DFT results

compound  symmetry  functional  result  experiment
monoclinic Ba1 Bi1 Pb1 S6 Sb1  #8  PBE  density 5.320 g/cm^3; nearest-neighbor distance averaged over all atoms 2.659 angstrom; lattice constant a 12.25 angstrom; lattice constant b 7.184 angstrom; lattice parameter c 7.410 angstrom; angle β between the conventional lattice vectors a and c 123.9 deg  -
rhombohedral ordered Cd$_{0.75}$Zn$_{0.25}$Te$_{0.25}$Se$_{0.75}$  #160  PBE  density 5.367 g/cm^3; nearest-neighbor distance averaged over all atoms 2.601 angstrom; lattice constant a 8.738 angstrom; lattice parameter c 10.77 angstrom; average distance between Se and its 4 nearest neighbours 2.654 angstrom; average distance between Te and its 4 nearest neighbours 2.773 angstrom  -
orthorhombic ZrN (zirconium mononitride)  #71  PBE  density 7.200 g/cm^3; nearest-neighbor distance averaged over all atoms 2.297 angstrom; average distance between Zr and its 6 nearest neighbours 2.298 angstrom  ZrN (cubic, Fm-3m): density = 7.32 g/cm³ (293 K)
hexagonal lithium silicide (Li$_{9}$Si$_{4}$)  #194  PBE  density 1.482 g/cm^3; nearest-neighbor distance averaged over all atoms 2.531 angstrom; lattice constant a 4.407 angstrom; lattice parameter c 23.30 angstrom; average distance between Si and its 11 nearest neighbours 2.751 angstrom  -